Simulation summary

| crystal | symmetry | system | method | remark | result | experimental value |
|---|---|---|---|---|---|---|
| AgAlS2 | P3m1 | - | GGA-PBEsol | - | lowest q = 0 optical phonon frequency ν_opt (minus sign if imaginary) 48.12 cm^-1; ε_∞ (isotropic average) 8.033; directionally averaged long-wavelength refractive index 2.834 | AgAlS2 (chalcopyrite, I-42d): refractive index 2.3 |
| Pb3Pt4Ti4Si | Pmm2, no. 25 | - | r²SCAN | - | lowest q = 0 optical phonon frequency ν_opt (minus sign if imaginary) 62.29 cm^-1; average lattice thermal conductivity at 300 K 7.880 W m⁻¹ K⁻¹; Tr(κ_L)/3 at 300 K with zero isotopic mass variance 7.918 W m⁻¹ K⁻¹ | - |
| TiHfSe4 | P2/m, no. 10 | (100) in-plane biaxial strain of +2% | r2SCAN+D3(BJ) | doubtful | lowest q = 0 optical phonon frequency ν_opt (minus sign if imaginary) -41.46 cm^-1 | - |
| Zn2Cd4Se5Te | P3m1, no. 156 | pressurized to 0.5 GPa | r²SCAN | - | lowest q = 0 optical phonon frequency ν_opt (minus sign if imaginary) 21.32 cm^-1 | - |
| Zr3MgN | Pmmm, no. 47 | pressurized to 8 GPa | GGA-PBEsol | - | lowest q = 0 optical phonon frequency ν_opt (minus sign if imaginary) 136.2 cm^-1 | - |
| Cd3Co2Ni | P4/mmm, no. 123 | - | GGA-PBEsol | - | lowest q = 0 optical phonon frequency ν_opt (minus sign if imaginary) 101.4 cm^-1 | - |
| Mn2CoFe3 | P4/mmm, no. 123 | pressurized to 2.5 GPa | GGA-PBEsol | doubtful | lowest q = 0 optical phonon frequency ν_opt (minus sign if imaginary) 129.4 cm^-1 | - |
| In6P4SbAs | Cm, no. 8 | - | SevenNet-0 (machine-learned potential) | - | lowest q = 0 optical phonon frequency ν_opt (minus sign if imaginary) 40.62 cm^-1 | - |
| TiNbS3Te | P3m1, no. 156 | - | r2SCAN+D3(BJ) | - | lowest q = 0 optical phonon frequency ν_opt (minus sign if imaginary) 26.16 cm^-1 | - |
| Nb7Ta2 | C2/m, no. 12 | (100) in-plane biaxial strain of -2% | GGA-PBEsol | - | lowest q = 0 optical phonon frequency ν_opt (minus sign if imaginary) 89.85 cm^-1 | - |
| AgPdZrMg | F-43m, no. 216 | - | GGA-PBEsol | - | lowest q = 0 optical phonon frequency ν_opt (minus sign if imaginary) 81.42 cm^-1; electron-phonon coupling constant λ 0.692; electronic mean free path ℓ at 300 K 2.813 nm | - |
| Rb2H2S | C2/c, no. 15 | - | r²SCAN | - | lowest q = 0 optical phonon frequency ν_opt (minus sign if imaginary) 33.58 cm^-1; ε_∞ (isotropic average) 3.116; directionally averaged long-wavelength refractive index 1.765 | - |
| wurtzite CdTe | P63mc | +1% uniaxial strain along [0001] | GGA-PBEsol | - | lowest q = 0 optical phonon frequency ν_opt (minus sign if imaginary) 27.99 cm^-1 | - |
| SrMg2P2 | I4/mmm | - | MACE-MPA-0 (machine-learned potential) | - | lowest q = 0 optical phonon frequency ν_opt (minus sign if imaginary) 27.65 cm^-1 | - |
| 1T-SnSe2 | - | uniaxial strain ε = +3% along [11-20] | LDA | - | lowest q = 0 optical phonon frequency ν_opt (minus sign if imaginary) 130.8 cm^-1 | - |
| AuFrS | Cmcm, no. 63 | - | r²SCAN | - | lowest q = 0 optical phonon frequency ν_opt (minus sign if imaginary) 24.60 cm^-1; ε_∞ (isotropic average) 4.157; directionally averaged long-wavelength refractive index 2.039 | - |
| AgLiSO4 | I-4, no. 82 | - | MACE-MPA-0 (machine-learned potential) | - | lowest q = 0 optical phonon frequency ν_opt (minus sign if imaginary) 68.67 cm^-1 | - |
| Zn3CdMg2Te6 | P3m1, no. 156 | (0001) in-plane biaxial strain of +2.4% | GGA-PBEsol | - | lowest q = 0 optical phonon frequency ν_opt (minus sign if imaginary) 21.44 cm^-1 | - |
| Ga4InAs4P | Imm2, no. 44 | - | r²SCAN | - | lowest q = 0 optical phonon frequency ν_opt (minus sign if imaginary) 52.01 cm^-1; average lattice thermal conductivity at 300 K 19.14 W m⁻¹ K⁻¹; Tr(κ_L)/3 at 300 K with zero isotopic mass variance 19.38 W m⁻¹ K⁻¹ | - |
| AlGaInP3 | Cmc2_1, no. 36 | - | r²SCAN | - | lowest q = 0 optical phonon frequency ν_opt (minus sign if imaginary) 56.14 cm^-1; average lattice thermal conductivity at 300 K 32.24 W m⁻¹ K⁻¹; Tr(κ_L)/3 at 300 K with zero isotopic mass variance 32.51 W m⁻¹ K⁻¹ | - |
| MoSeTe | Pm, no. 6 | - | rVV10 | - | lowest q = 0 optical phonon frequency ν_opt (minus sign if imaginary) 85.74 cm^-1 | - |
| AlGeP | P3m1, no. 156 | - | LDA | - | lowest q = 0 optical phonon frequency ν_opt (minus sign if imaginary) 72.61 cm^-1 | - |
| GaSc3O | Pm-3m, no. 221 | - | MACE-MPA-0 (machine-learned potential) | - | lowest q = 0 optical phonon frequency ν_opt (minus sign if imaginary) 141.7 cm^-1 | - |
| Ga2BeSiN4 | I-42m, no. 121 | - | SevenNet-0 (machine-learned potential) | - | lowest q = 0 optical phonon frequency ν_opt (minus sign if imaginary) 201.0 cm^-1 | - |
| CuAgGe2N2O2 | Pm | - | GGA-PBEsol | - | lowest q = 0 optical phonon frequency ν_opt (minus sign if imaginary) 66.88 cm^-1 | - |
| Cu2GeS2Se | Imm2, no. 44 | (001) in-plane biaxial strain of -0.5% | GGA-PBEsol | - | lowest q = 0 optical phonon frequency ν_opt (minus sign if imaginary) 67.66 cm^-1 | - |
| SrNb2Se6 | C2/m | - | SevenNet-0 (machine-learned potential) | - | lowest q = 0 optical phonon frequency ν_opt (minus sign if imaginary) 27.59 cm^-1 | - |
| Ba2OTe | P4/nmm | on the lattice of Sr2OTe | r²SCAN | - | lowest q = 0 optical phonon frequency ν_opt (minus sign if imaginary) 35.28 cm^-1 | - |
| SrTiPt | P4/nmm | - | HSE12s | - | lowest q = 0 optical phonon frequency ν_opt (minus sign if imaginary) 79.38 cm^-1 | - |
| 1T-NbSe2 | P-3m1 | +5.4% shear strain between [11-20] and [0001] | vdW-DF-cx | - | lowest q = 0 optical phonon frequency ν_opt (minus sign if imaginary) 147.4 cm^-1 | - |
| Pt2ZrS2Se4 | Cm, no. 8 | - | PET-OMAD-S+D3(BJ) (machine-learned potential) | - | lowest q = 0 optical phonon frequency ν_opt (minus sign if imaginary) 43.04 cm^-1 | - |
| 1T-HfSe2 | P-3m1 | - | rev-vdW-DF2 | - | lowest q = 0 optical phonon frequency ν_opt (minus sign if imaginary) 93.51 cm^-1 | - |